AM05 run on CsCl-type AlIr finished: density of electronic states g(E) within roughly 0.4 eV on either side of the Fermi level = 0.362 states/eV per atom
DFT-LDA run on PdF3 (R-3c) finished: density of electronic states g(E) within roughly 0.4 eV on either side of the Fermi level = 0.568 states/eV per atom
r2SCAN+rVV10 run on Fe3O4 (Amm2) finished: density of electronic states g(E) within roughly 0.4 eV on either side of the Fermi level = 0.294 states/eV per atom, largest single-site spin moment (m_max) = 3.800 μ_B; vs experiment: Fe3O4 (Fd-3m): ordered moment = 3.82 μB (single crystal, for Fe, 298 K, A (tetrahedral) site, 1.2% Ti, room temperature uncertain)
r2SCAN meta-GGA run on Ag5Pt3 (P4/mmm, tetragonal) (remark: doubtful) finished: density of electronic states g(E) within roughly 0.4 eV on either side of the Fermi level = 0.698 states/eV per atom
r2SCAN+SOC run on NbMoSi2C4 (P3m1) finished: density of electronic states g(E) within roughly 0.4 eV on either side of the Fermi level = 0.442 states/eV per atom
r2SCAN meta-GGA run on YZrN2 (P4/mmm), neutral Y vacancy, 32-atom cell finished: density of electronic states g(E) within roughly 0.4 eV on either side of the Fermi level = 0.172 states/eV per atom
r2SCAN+SOC run on Ag4GaMg4Zn7 (C2, monoclinic), two widely spaced dopants finished: density of electronic states g(E) within roughly 0.4 eV on either side of the Fermi level = 0.280 states/eV per atom
vdW-DF-cx run on LaAuGa2 (R-3m), Si substituting for Ga, 1 in 16 finished: density of electronic states g(E) within roughly 0.4 eV on either side of the Fermi level = 0.465 states/eV per atom
r2SCAN meta-GGA run on Ti8Al2CN5 (P-3m1), Ga substituting for Al, 16.7% Ga finished: density of electronic states g(E) within roughly 0.4 eV on either side of the Fermi level = 0.325 states/eV per atom
r2SCAN meta-GGA run on Al4CoPt2 (R-3m, rhombohedral) finished: density of electronic states g(E) within roughly 0.4 eV on either side of the Fermi level = 0.208 states/eV per atom
HISS run on Al9CaSr2 (R-3m, rhombohedral), yttrium-for-strontium substitution (YSr), 1 out of 8 finished: density of electronic states g(E) within roughly 0.4 eV on either side of the Fermi level = 0.334 states/eV per atom
DFT (PBEsol) run on ordered InP0.5Sb0.5 (P3m1, trigonal), tin-for-phosphorus substitution (SnP), 1 out of 9 finished: density of electronic states g(E) within roughly 0.4 eV on either side of the Fermi level = 0.162 states/eV per atom
DFT (PBEsol) run on Al3Ir2RhZr3 (P31m, trigonal), neutral iridium vacancy (VIr), 27-site supercell finished: density of electronic states g(E) within roughly 0.4 eV on either side of the Fermi level = 0.611 states/eV per atom
HSE06 hybrid DFT run on InLa2 (Pnma, orthorhombic) finished: density of electronic states g(E) within roughly 0.4 eV on either side of the Fermi level = 0.873 states/eV per atom
DFT (PBEsol) run on RhCoPd2As2 (P-4m2), Fe substituting for Pd, 1 in 8 finished: density of electronic states g(E) within roughly 0.4 eV on either side of the Fermi level = 0.408 states/eV per atom, spin polarization P close to the Fermi level = -34.20 %, total spin magnetic moment of the cell = 2.317 μ_B, largest single-site spin moment (m_max) = 2.462 μ_B
DFT-LDA run on NTiV2 (P4/nmm, tetragonal) finished: density of electronic states g(E) within roughly 0.4 eV on either side of the Fermi level = 0.826 states/eV per atom
DFT (PBEsol) run on IrMgNa2O4 (P2/m, monoclinic) finished: density of electronic states g(E) within roughly 0.4 eV on either side of the Fermi level = 0.452 states/eV per atom, spin polarization P close to the Fermi level = -21.20 %, largest single-site spin moment (m_max) = 0.329 μ_B
r2SCAN meta-GGA run on AuV5 (Cmmm, orthorhombic), neutral vanadium-on-gold antisite, 24-site supercell finished: density of electronic states g(E) within roughly 0.4 eV on either side of the Fermi level = 1.021 states/eV per atom
r2SCAN meta-GGA run on MoNiPdPt (P4mm, tetragonal) finished: density of electronic states g(E) within roughly 0.4 eV on either side of the Fermi level = 0.819 states/eV per atom
HSE06 hybrid DFT run on Al22Ga2Hf9Sc3 (P1, triclinic), two widely spaced dopants finished: density of electronic states g(E) within roughly 0.4 eV on either side of the Fermi level = 0.275 states/eV per atom
r2SCAN+rVV10 run on MoNTa (P4/nmm, tetragonal) finished: density of electronic states g(E) within roughly 0.4 eV on either side of the Fermi level = 0.263 states/eV per atom
r2SCAN meta-GGA run on Al6Fe (Cmcm, orthorhombic), antimony-for-iron substitution (SbFe), 1 out of 4 finished: density of electronic states g(E) within roughly 0.4 eV on either side of the Fermi level = 0.391 states/eV per atom
DFT (PBEsol) run on Al6CaPd4 (P-6m2, hexagonal), nickel-for-palladium substitution (NiPd) (9-fold site), 1 out of 12 finished: density of electronic states g(E) within roughly 0.4 eV on either side of the Fermi level = 0.357 states/eV per atom
SOGGA run on La4SbTe2Se (P2/m) finished: density of electronic states g(E) within roughly 0.4 eV on either side of the Fermi level = 0.577 states/eV per atom